Calculated properties

Calculations on bismuth telluride/antimony telluride bilayer with HSE06 with r2SCAN's spin-orbit shift yield a calculated lower sheet's gap of 0.718 eV.